[transition-state theory on optB88-vdW//r2SCAN+rVV10] bare Cu(111), reaction Ru(tmm)(CO)3 → Ru(tmm)(CO)2* + CO* (Ru(tmm)(CO)3 = tricarbonyl(trimethylenemethane)ruthenium) at a full inhibitor layer of thiophene (bound by thiophene → C4H3S* + ½ H2; 4.7 per nm²), less one molecule per cell,, 1.48 nm² cell, gas at 10 Pa (remark: not checked against measurements; from a constrained structure, not a true saddle; the inhibitors move aside, over an unknown barrier; with estimated vibrations): log10[k(250 °C)/s⁻¹] for the adsorbed precursor state reacting = -10.4
[transition-state theory on rev-vdW-DF2//r2SCAN+rVV10] a-SiO₂ with a surface OH coverage of 4.1 per nm², reaction O-H* + MoO2Cl2 → O-MoO2Cl* + HCl at a full inhibitor layer of (dimethylamino)dimethyl(3,3,3-trifluoropropyl)silane (bound by SiMe2(C2H4CF3)(NMe2) + H* → SiC5H10F3* + C2H7N; 2.1 per nm²), at a gas pressure of 10 Pa, in a 1.45 nm² simulation cell (remark: not checked against measurements; an unconfirmed saddle; one patch of a glass that a learned potential made; the slab has a lower form; with estimated vibrations): k_B T² d ln k/dT for the reaction from the adsorbed state at 400 °C = 0.85 eV, log10[k(400 °C)/s⁻¹] for the adsorbed precursor state reacting = 5.2, log10 of the reverse rate constant in s⁻¹ at 400 °C = 11.7, base-10 logarithm of the reactive sticking coefficient, 400 °C = -9.0
[r2SCAN+rVV10] clean (110) surface of tantalum, reaction Ru(EtCp)2 → Ru(EtCp)* + EtCp* (Ru(EtCp)2 = bis(ethylcyclopentadienyl)ruthenium), 1.23 nm² supercell: Bader partial charge on the reacting Ru atom in the transition-state structure = -0.34 e
[transition-state theory on rev-vdW-DF2//r2SCAN+rVV10] bare Ru(0001), HfCl4 adsorbed on a full inhibitor layer of (dimethylamino)dimethyl(octyl)silane (bound by SiMe2(nOct)(NMe2) → SiC12H28N* + ½ H2; 1.9 per nm²), less one molecule per cell,, 1.57 nm² cell (remark: not checked against measurements; it binds more strongly between the inhibitors; the reference layer relaxed to a lower form; with estimated vibrations): log10 of the molecular desorption rate constant in s⁻¹ at 150 °C = 12.9
[transition-state theory on HSE06-D3(BJ)//r2SCAN+rVV10] a-Al₂O₃ with 7.2 F/nm², reaction MoCl5 → MoCl4* + Cl*, at a gas pressure of 10 Pa, in a 1.11 nm² simulation cell (remark: r2SCAN+rVV10 missed its lab check on sticking probabilities; includes a rearrangement of the surface; one patch of a glass that a learned potential made; the adsorbed molecule has a nearly broken bond; the saddle may be that of another motion; the slab has a lower form; with estimated vibrations): log10[k(250 °C)/s⁻¹] for the adsorbed precursor state reacting = -0.6
[transition-state theory on optB88-vdW//r2SCAN+rVV10] NH-terminated TiN(111) (a full NH monolayer on the sites of the next N layer), reaction Ru(tmm)(CO)3 → Ru(tmm)(CO)2* + CO (Ru(tmm)(CO)3 = tricarbonyl(trimethylenemethane)ruthenium), at a gas pressure of 10 Pa, in a 0.93 nm² simulation cell (remark: not checked against measurements; a product has no bond to the surface, and might desorb): E_a,des of the gaseous product at 250 °C (Arrhenius) = 0.17 eV, log10 k_des (k_des in s⁻¹) for the gaseous product at 250 °C = 12.3
[transition-state theory on r2SCAN+rVV10] Si0.5Ge0.5(100)-(2×1), with one H on each dimer atom, reaction PH2(tBu) → PH2* + tBu* (opening one of the surface's Si-Ge bonds; PH2(tBu) = (tert-butyl)phosphine), 1.22 nm² cell, gas at 10 Pa (remark: this method missed its lab check on sticking probabilities; a lower path may exist; one random arrangement of the alloy; with estimated vibrations): log10 of the net rate per site in s⁻¹ at 150 °C, ignoring competing reactions = -21.3, log10 of the net rate per site in s⁻¹ at 250 °C, ignoring competing reactions = -17.2, log10 of the net rate per site in s⁻¹ at 350 °C, ignoring competing reactions = -14.5, log10 of the net rate per site in s⁻¹ at 450 °C, ignoring competing reactions = -12.7
[r2SCAN+rVV10] a-HfO₂ with 6.7 F/nm², reaction F* + MoOCl4 → Cl* + MoOFCl3, 1.19 nm² supercell (remark: this method missed its lab check on barriers; one patch of a glass that a learned potential made; the slab has a lower form): barrier height measured from the adsorbed state = 1.21 eV, transition-state energy relative to the separated reactants = -0.46 eV
[optB88-vdW//r2SCAN+rVV10] a-MoO₃ surface (4.1 OH nm⁻²) representing the native oxide of molybdenum, H2 adsorbed on a full inhibitor layer of 3-hexyne (bound by hexyne + H* → C6H11*; 2.7 per nm²), 1.46 nm² supercell (remark: r2SCAN+rVV10 missed its lab check on layers' densities and losses; one patch of a glass that a learned potential made): molecular adsorption energy, E(surface + molecule) − E(surface) − E(molecule) = -0.15 eV
[transition-state theory on rev-vdW-DF2//r2SCAN+rVV10] clean (110) surface of molybdenum, reaction Ru(EtCp)(dmpd) → Ru(dmpd)* + EtCp* (Ru(EtCp)(dmpd) = (2,4-dimethylpentadienyl)(ethylcyclopentadienyl)ruthenium), at a gas pressure of 10 Pa, in a 1.12 nm² simulation cell (remark: this method missed its lab check on sticking probabilities; a higher saddle may lie on the way; crowded by its periodic images; the adsorbed molecule has a nearly broken bond; with estimated vibrations): log10[k(250 °C)/s⁻¹] for the adsorbed precursor state reacting = -4.5
[r2SCAN+rVV10] (2×1)-reconstructed Si(100) with each dimer capped by one OH and one H (OH groups all on the same side of the row), reaction Si-H* + MoCl5 → Si-Cl* + MoHCl4, 1.18 nm² supercell (remark: this method missed its lab check on barriers; a lower path may exist; a lower, reacted state exists; includes a surface proton's move): barrier height measured from the adsorbed state = 1.25 eV
[optB88-vdW//r2SCAN+rVV10] bare CoSi2(111), ending in a Si-Co-Si trilayer, tetrakis(dimethylamido)hafnium adsorbed on a full inhibitor layer of aniline (bound by aniline → C6H6N* + H*; 3.6 per nm²), 1.10 nm² cell (remark: not checked against measurements): molecular adsorption energy, E(surface + molecule) − E(surface) − E(molecule) = -1.01 eV